First-principles data

compound  symmetry  theory  electronic DOS at the Fermi energy [per eV per atom]
Cm₄Rh₃Cu  Pmm2, no. 25  DFT (r2SCAN)  0.58
PuAl₃  R3̄m, no. 166  DFT (r2SCAN)  0.77